PdPtSb2 in P-3m1, #164 by HSE06 (remark: doubtful) => mean Fermi speed 7.942 10⁵ m/s
AlInN4Sc2 in P2/m, #10 by LDA (remark: doubtful) => mh* (harmonic average over directions) 0.826 m_0
SSc4Se3Te2 in R3m, #160 by HSE06+D3(BJ) => atomic volume 24.1 Å³/atom
AgBr5Ca2 in C2/c, #15 by r2SCAN => E_f -1.92 eV atom⁻¹
scheelite-type barium tungsten oxide, -3% biaxial strain in (001), no Poisson relaxation by PET-MAD-S 1.6 (machine-learned potential) => strain energy 16.23 meV/atom, mean in-plane stress σ∥ (positive = tensile) -5.605 GPa
Al2CO in R-3m, +0.75% biaxial strain in the (10-10) plane by GW (G0W0 from r²SCAN) => theoretical band-gap energy 2.06 eV
B4TiZr in P6/mmm, #191, m/n superlattice, m = 1, n = 1 by HISS => theoretical band-gap energy 0.00 eV
Se2Te2WZr in P3m1, #156 by HISS => theoretical band-gap energy 0.00 eV
InAl2AsBi2 in P3m1, on the lattice of InAl2AsSb2 by r2SCAN (remark: without LO-TO splitting) => highest Γ-point phonon frequency 327 1/cm
S4Se6Sn3Ti2 in P3m1, #156 by HSE06 => theoretical minimum direct energy gap 0.455 eV
AsP2RbZn4 in P4/mmm, #123 by PBEsol => atomic volume 20.7 Å³/atom
ZnV2O6 (zinc metavanadate) in C2, #5 by HLE16 => ⟨ε∞⟩ 4.162, directionally averaged long-wavelength refractive index 2.040
Cu2O3Sr in Cmmm, #65, under an applied pressure of 15 GPa by HSE06 => atomic volume 11.6 Å³/atom
Au3TaSe4 in P-43m by PBEsol (remark: without LO-TO splitting) => highest Γ-point phonon frequency 237 1/cm
Cd3MgS2Te2 in R3m, #160 by r2SCAN (remark: doubtful) => Tr(κL)/3 at 300 K 3.820 W m-1 K-1, average lattice thermal conductivity of the isotopically pure crystal at 300 K 3.887 W m-1 K-1
AgInO4Zn2 in I-42m, #121, under uniaxial strain of -3% in the [110] direction by r²SCAN+D4+SOC => atomic volume 13.5 Å³/atom
MgS2Se2Zn3 in C2, #5 by r2SCAN => εs 8.4
TaPtSe3Te in Cm, -3.6% biaxial strain in the (100) plane, other dimensions held by rVV10 (remark: doubtful: the average over energy may be far from the value at the Fermi level itself, and can even change the other way) => average DOS within approximately ±0.2 eV of the Fermi level 0.563 states/eV per atom
Mg3CdAt8 in I-42m by rVV10 (remark: doubtful) => mh* (harmonic average over directions) 0.562 m_0
TiNiCuAl in F-43m, -1% biaxial strain in the (001) plane by HSE12s => atomic volume 12.8 Å³/atom
BeO2Rb2 in Ibam, #72 by HSE06 => E_f -1.71 eV atom⁻¹
YGaH6 in R-3m, -1% biaxial strain in the (0001) plane by rVV10 => theoretical band-gap energy 0.00 eV
GaLuOY2 in P4/mmm, #123, under an applied pressure of 15 GPa by r2SCAN => average DOS within approximately ±0.2 eV of the Fermi level 0.445 states/eV per atom
Au3Ti in Pm-3m, #221 by PBEsol+SOC => magnetic moment 0.41 Bohr magnetons per atom
Cu2HfZn in P4/mmm, #123, at the lattice parameters of HfIr2Zn by HSE06 => theoretical band-gap energy 0.00 eV
CsNO3 in Pmmn by evGW0@r²SCAN => theoretical band-gap energy 7.88 eV
BRh3Sm in Pm-3m, #221 by HISS => magnetic moment 0.85 Bohr magnetons per atom
O3PbRb2 in Cmc21, #36 by TPSSh => theoretical minimum direct energy gap 2.484 eV
Cu2GaZr in Fm-3m, #225, under uniaxial strain of -2.25% in the [111] direction by PBEsol => atomic volume 14.4 Å³/atom
SrNiCu2 in R3m by PET-OMat-S (machine-learned potential) => lowest ω_opt(Γ) (< 0 if imaginary) 66.74 1/cm
AgAuS2 in C2/m, +2% uniaxial strain along [100] by r²SCAN+D3(BJ) => a 7.671 Å, lattice constant b 3.516 Å, c-axis lattice parameter 6.525 Å, D_calc 7.580 g/cm3, average nearest-neighbour interatomic distance 2.390 Å, shortest Ag–X distance (X in the first shell) 2.439 Å
K2Lu4TaNbO12 in Cm by rev-vdW-DF2 (remark: doubtful: it includes the strain energy of another functional's geometry) => E_f -3.20 eV atom⁻¹